With LDA, we obtain for Al2CdHfO6 [No. 164] (biaxially strained by +3% in the (0001) plane, cell otherwise fixed) a computed smallest direct gap of 1.735 eV.